{"formula": "GeMg3Te4", "sg": "I-42m", "xc": "SevenNet-0 (machine-learned potential)", "frequency of the lowest Γ-point optical mode (negative values denote imaginary frequencies) [cm^-1]": 39.12}
{"formula": "GeHgRb2Se4", "sg": "I-42m", "case": "-1.5% biaxial strain parallel to (100)", "xc": "M06-SX", "theoretical band gap [eV]": 2.7}
{"formula": "InNbTa2", "sg": "P4/mmm", "xc": "PBEsol", "volume per atom [Å³ per atom]": 18}
{"formula": "AuLi2NaO", "sg": "P4/mmm", "xc": "MACE-MPA-0 (machine-learned potential)", "volume per atom [Å³ per atom]": 15}
{"formula": "Al8As3PSb4", "sg": "R3m", "xc": "LDA", "remark": "doubtful: it includes the strain energy of another functional's geometry", "E_form [eV per atom]": -0.3}
{"formula": "MoSi2-type Au2Al", "sg": "I4/mmm", "xc": "PET-OMAD-S (machine-learned potential)", "volume per atom [Å³ per atom]": 16}
{"formula": "AgCuSb", "sg": "F-43m", "case": "-4.5% biaxial strain parallel to (001)", "xc": "LAK", "theoretical band gap [eV]": 0.0}
{"formula": "Cd2HgSSe3Zn", "sg": "Pmm2", "case": "+1.2% biaxial strain parallel to (001)", "xc": "PET-MAD-S 1.6 (machine-learned potential)", "remark": "without LO-TO splitting", "highest Γ-point phonon frequency [cm^-1]": 262}